Simulation summary

With DFT (PBEsol), we obtain for S substituting for N in La3AlN (R-3m) (1 in 7) a substitutional energy of -0.14 eV.
With MACE-MPA-0 (machine-learned potential), we obtain for HfZrTi2Al3 (Amm2) a Hf2Ti2Al3–Zr2Ti2Al3 mixing energy (P6/mmm endmembers as reference) of 0.027 meV/atom.
Calculations on Cs2AgNbS4(010) (Fddd) (10.6 Å thick layer) with HISS+SOC yield an ionisation energy of 5.60 eV.
With r2SCAN meta-GGA, we obtain for Sc3InZn2N2 (Amm2) a theoretical band gap E_g of 0.00 eV.